Computed values

Crystal, System, Method, Remark, Base-10 logarithm of the per-site reverse rate constant in s⁻¹ at 300 °C and unit coverages, "log10 of the reactive sticking coefficient at 300 °C, neglecting site blocking by the layer"
surface reaction SiH4_ads → SiH3_ads + H_ads on Mo(110) with 5.3 × 10¹⁴ cm⁻² of preadsorbed Cl, lateral cell area: 1.12 nm², harmonic transition-state theory on optB88-vdW//rev-vdW-DF2, "the same calculation in rev-vdW-DF2 missed its lab check on clean surfaces' barriers; the layer rearranges into a higher form than its reference, and a lower one may exist", 8.1, 0.0